Simulation summary

1. superlattice built from repeated rutile TiO2/ZrO2 (001) bilayers, 1 and 1 cation planes in turn, stress-free, space group Cmc21, the ideal rutile cell's axes a ≤ b, single domain at 0 K and fixed strain: DFT-LDA (remark: the same calculation in r2SCAN+rVV10 missed its lab check; the cell is polar, so this may be a frozen ferroelectric's response; undoped rutile TiO2 comes out much too soft) mean static relative permittivity 42.1, static dielectric constant perpendicular to the layers 44.2, static dielectric tensor component εaa 41.0, static permittivity εb 41.0, zero-frequency relative permittivity for E ∥ c 44.2
2. Ba-doped polar orthorhombic Hf0.5Zr0.5O2 (Pca2₁) with Ba on 3.12% of cation sites and charge-compensating vacancies on 1.56% of O sites, (111) film, εxx = εyy = +3%, single SQS cell (Zr16Hf15BaO63): DFT (PBEsol) (remark: not checked against measurements) mean static dielectric constant at fixed strain 29.8, static relative permittivity εr along the film normal at constant strain 27.1, mean optical dielectric constant 5.27, low-frequency dielectric constant along [100], the long axis, at constant strain 23.9, clamped static relative permittivity along b 31.8, εcc(0) at fixed strain, c being the polar axis 33.6
3. (Al,Ga):ZrO2, tetragonal P42/nmc, 3.12% Al plus 3.12% Ga cation-site substitution with compensating vacancies on 1.56% of O sites, fully relaxed Zr30AlGaO63 supercell, one special quasi-random structure: DFT (PBEsol) (remark: the same calculation in r2SCAN+rVV10 missed its lab check) mean static dielectric constant at fixed strain 44.4, ε_min^S (static, smallest principal value) 20.6, intermediate principal component of the static permittivity tensor (clamped) 51.2, highest principal static k value at fixed strain 61.5
4. polar orthorhombic (Pca21) ZrO2 with Ti on 6.25% of the cation sites, (001) film at +3% biaxial strain, one quasi-random Zr30Ti2O64 cell: DFT-LDA (remark: not checked against measurements) mean static dielectric constant at fixed strain 30.2, static relative permittivity εr along the film normal at constant strain 31.1, mean optical dielectric constant 5.59, low-frequency dielectric constant along [100], the long axis, at constant strain 23.7, clamped static relative permittivity along b 35.9, εcc(0) at fixed strain, c being the polar axis 31.1
5. Sc-doped m-ZrO2 (P21/c), 6.25 cat% Sc, with 1.56% compensating O vacancies, coherent with the (001) plane of the polar phase at +3% biaxial strain, in its own most stable orientation, one SQS supercell (Zr30Sc2O63): r²SCAN+rVV10 (remark: not checked against measurements) mean static dielectric constant at fixed strain 19.8, out-of-plane static dielectric constant at constant strain, long and twofold axes lying in the film plane 21.4, mean optical dielectric constant 4.81, ε_min^S (static, smallest principal value) 17.0, intermediate principal component of the static permittivity tensor (clamped) 20.7, highest principal static k value at fixed strain 21.5
6. Al-doped m-ZrO2 (P21/c), 18.8 cat% Al, with 4.69% compensating O vacancies, fully relaxed Zr26Al6O61 supercell, one special quasi-random structure: r²SCAN+rVV10 mean static dielectric constant at fixed strain 19.4, ε_min^S (static, smallest principal value) 17.3, intermediate principal component of the static permittivity tensor (clamped) 19.8, highest principal static k value at fixed strain 21.2
7. rutile-type TiO2, (100) film clamped to the lattice of RhO2, space group Pnn2, the ideal rutile cell's axes, single domain at 0 K and fixed strain: r²SCAN+rVV10 with PBEsol's Born charges and ε∞ (remark: this method missed its lab check; the cell is polar, so this may be a frozen ferroelectric's response; undoped rutile TiO2 comes out much too soft) mean static relative permittivity 127, static dielectric constant εs normal to the film plane 149, static dielectric tensor component εaa 149, static permittivity εb 127, zero-frequency relative permittivity for E ∥ c 106
8. La/P co-substituted Hf0.5Zr0.5O2 (monoclinic, P21/c) with cation fractions of 6.25% and 6.25%, respectively, fully relaxed Hf14Zr14La2P2O64 supercell, one special quasi-random structure: HSE06 hybrid DFT mean static dielectric constant at fixed strain 18.7, ε_min^S (static, smallest principal value) 16.3, intermediate principal component of the static permittivity tensor (clamped) 18.6, highest principal static k value at fixed strain 21.2
9. monoclinic (P21/c) Hf0.5Zr0.5O2 with Si on 9.38% of the cation sites, stress-free, one quasi-random Zr15Hf14Si3O64 cell: DFT-LDA (remark: the monoclinic phase is strongly distorted) mean static dielectric constant at fixed strain 18.8, ε_min^S (static, smallest principal value) 16.4, intermediate principal component of the static permittivity tensor (clamped) 18.9, highest principal static k value at fixed strain 21.3
10. aluminum- and antimony-doped TiO2 anatase (1 Al and 1 Sb in place of titanium in 16 formula units), lowest arrangement found, stress-free, space group Pmm2, the ideal anatase cell's axes a ≤ b, single domain at 0 K and fixed strain: r²SCAN+rVV10 with PBEsol's Born charges and ε∞ (remark: this method missed its lab check) mean static relative permittivity 38.2, static dielectric tensor component εaa 44.8, static permittivity εb 47.0, zero-frequency relative permittivity for E ∥ c 22.9
11. Al/Ta co-substituted ZrO2 (monoclinic, P21/c) with cation fractions of 6.25% and 6.25%, respectively, coherent with the (001) plane of the polar phase at -2% biaxial strain, in its own most stable orientation, one SQS supercell (Zr28Al2Ta2O64): DFT (PBEsol) (remark: not checked against measurements) mean static dielectric constant at fixed strain 20.1, out-of-plane static permittivity at fixed strain, long axis along the film normal and twofold axis in plane 16.9, mean optical dielectric constant 5.31, ε_min^S (static, smallest principal value) 16.7, intermediate principal component of the static permittivity tensor (clamped) 21.6, highest principal static k value at fixed strain 22.1
12. tetragonal (P42/nmc) HfO2 co-doped with 6.25 at.% Al and 6.25 at.% Ta (cation basis), coherent with the (001) plane of the polar phase at +2% biaxial strain, in its own most stable orientation, one SQS supercell (Hf28Al2Ta2O64): DFT (PBEsol) (remark: the same calculation in r2SCAN+rVV10 missed its lab check; the tetragonal cell is distorted, and is tetragonal only on average) mean static dielectric constant at fixed strain 33.9, zero-frequency out-of-plane permittivity, strain-clamped, with in-plane fourfold axis 36.2, ε_min^S (static, smallest principal value) 18.1, intermediate principal component of the static permittivity tensor (clamped) 34.2, highest principal static k value at fixed strain 49.4
13. t-phase HfO2 (space group P42/nmc), epitaxially strained to the (001) plane of the polar phase at -3% biaxial strain, in its own lowest-energy orientation: DFT (PBEsol) (remark: the same calculation in r2SCAN+rVV10 missed its lab check) mean static dielectric constant at fixed strain 55.1, out-of-plane static permittivity at constant strain, with the four-fold axis perpendicular to the film 17.5, ε_min^S (static, smallest principal value) 17.5, intermediate principal component of the static permittivity tensor (clamped) 62.3, highest principal static k value at fixed strain 85.7
14. Al-doped m-Hf0.5Zr0.5O2 (P21/c), 6.25 cat% Al, with 1.56% compensating O vacancies, coherent with the (111) plane of the polar phase at +3% biaxial strain, in its own most stable orientation, one SQS supercell (Hf15Zr15Al2O63): r²SCAN+rVV10 (remark: not checked against measurements) mean static dielectric constant at fixed strain 21.5, zero-frequency out-of-plane permittivity, strain-clamped, with long axis roughly 55° and twofold axis roughly 55° from the film normal and the normal in the obtuse monoclinic angle 18.8, mean optical dielectric constant 4.73, ε_min^S (static, smallest principal value) 16.9, intermediate principal component of the static permittivity tensor (clamped) 20.1, highest principal static k value at fixed strain 27.4
15. 8-formula-unit SrTiO3 perovskite supercell with 4 Sn substituted for Ti, one stress-free quasi-random supercell, space group: P1, pseudocubic axes: a ≤ b ≤ c, single domain, temperature: 0 K, strain: fixed: DFT-LDA (remark: the same calculation in r2SCAN+rVV10 missed its lab check; the cell is polar, so this may be a frozen ferroelectric's response; omits the quantum motion that keeps real SrTiO3 non-polar) mean static relative permittivity 67.1, static dielectric tensor component εaa 113, static permittivity εb 44.2, zero-frequency relative permittivity for E ∥ c 44.2
16. monoclinic (P21/c) ZrO2 with Al on 3.12% of the cation sites, Gd on 3.12% of the cation sites and compensating vacancies on 1.56% of the O sites, stress-free, one quasi-random Zr30AlGdO63 cell: r²SCAN+rVV10 mean static dielectric constant at fixed strain 19.7, ε_min^S (static, smallest principal value) 16.7, intermediate principal component of the static permittivity tensor (clamped) 20.8, highest principal static k value at fixed strain 21.7
17. P21/c-phase HfO2 with 6.25% of cation sites Gd, 3.12% of cation sites Ce and 1.56% of O sites vacant to compensate charge, fully relaxed Hf29Gd2CeO63 supercell, one special quasi-random structure: HSE06 hybrid DFT mean static dielectric constant at fixed strain 17.8, ε_min^S (static, smallest principal value) 15.4, intermediate principal component of the static permittivity tensor (clamped) 18.4, highest principal static k value at fixed strain 19.7
18. TiO2 (rutile phase, 8-f.u. supercell, 1 Ti replaced with Hf), (110) film clamped to the lattice of RuO2, space group P1, the ideal rutile cell's axes a ≤ b, single domain at 0 K and fixed strain: DFT (PBEsol) (remark: the same calculation in r2SCAN+rVV10 missed its lab check; functionals disagree on how polar it is; for one orientation of the dopants; the cell is polar, so this may be a frozen ferroelectric's response; undoped rutile TiO2 comes out much too soft) mean static relative permittivity 311, static dielectric constant εs normal to the film plane 186, static dielectric tensor component εaa 217, static permittivity εb 256, zero-frequency relative permittivity for E ∥ c 460
19. rutile TiO2 with 2 V for Ti and 2 N for O in 8 formula units, lowest arrangement found, stress-free, space group P1, the ideal rutile cell's axes a ≤ b, single domain at 0 K and fixed strain: r²SCAN+rVV10 with PBEsol's Born charges and ε∞ (remark: this method missed its lab check; the cell is polar, so this may be a frozen ferroelectric's response; undoped rutile TiO2 comes out much too soft) mean static relative permittivity 87.8, static dielectric tensor component εaa 82.7, static permittivity εb 74.4, zero-frequency relative permittivity for E ∥ c 106
20. (Al,Si):Hf0.5Zr0.5O2, tetragonal P42/nmc, 12.5% Al plus 6.25% Si cation-site substitution with compensating vacancies on 3.12% of O sites, fully relaxed Hf13Zr13Al4Si2O62 supercell, one special quasi-random structure: DFT-LDA (remark: the same calculation in r2SCAN+rVV10 missed its lab check; the tetragonal cell is distorted, and is tetragonal only on average; linear only in small fields) mean static dielectric constant at fixed strain 28.1, ε_min^S (static, smallest principal value) 23.0, intermediate principal component of the static permittivity tensor (clamped) 25.4, highest principal static k value at fixed strain 35.9
21. tetragonal (P42/nmc) HfO2 with Sc on 12.5% of the cation sites and Nb on 12.5% of the cation sites, stress-free, one quasi-random Hf24Sc4Nb4O64 cell: DFT-LDA (remark: the same calculation in r2SCAN+rVV10 missed its lab check; the tetragonal cell is distorted, and is tetragonal only on average) mean static dielectric constant at fixed strain 45.9, ε_min^S (static, smallest principal value) 20.2, intermediate principal component of the static permittivity tensor (clamped) 48.5, highest principal static k value at fixed strain 69.0
22. perovskite SrTiO3 with 6 Ca for Sr in 8 formula units, one quasi-random cell, stress-free, space group P42mc, pseudocubic axes a ≤ b ≤ c, single domain at 0 K and fixed strain: DFT (PBEsol) (remark: the same calculation in r2SCAN+rVV10 missed its lab check; the perovskite cell's tilts and polarity may come from its cation order; the cell is polar, so this may be a frozen ferroelectric's response; omits the quantum motion that keeps real SrTiO3 non-polar) mean static relative permittivity 137, static dielectric tensor component εaa 184, static permittivity εb 184, zero-frequency relative permittivity for E ∥ c 42.2
23. gadolinium-doped tetragonal ZrO2 (space group P42/nmc) with Gd on 6.25% of its cation sites and compensating vacancies on 1.56% of its O sites, coherent with the (001) plane of the polar phase at +3% biaxial strain, in its own most stable orientation, one SQS supercell (Zr30Gd2O63): DFT (PBEsol) (remark: the same calculation in r2SCAN+rVV10 missed its lab check; the tetragonal cell is distorted, and is tetragonal only on average) mean static dielectric constant at fixed strain 31.1, zero-frequency out-of-plane permittivity, strain-clamped, with in-plane fourfold axis 30.9, ε_min^S (static, smallest principal value) 19.4, intermediate principal component of the static permittivity tensor (clamped) 30.6, highest principal static k value at fixed strain 43.3
24. Pca2₁ HfO2 with an uncompensated oxygen-vacancy concentration of 1.56% of the O sublattice, unstrained Hf32O63 supercell: HSE06 hybrid DFT (remark: not checked against measurements) mean static dielectric constant at fixed strain 20.8, mean optical dielectric constant 4.56, low-frequency dielectric constant along [100], the long axis, at constant strain 18.5, clamped static relative permittivity along b 22.6, εcc(0) at fixed strain, c being the polar axis 21.4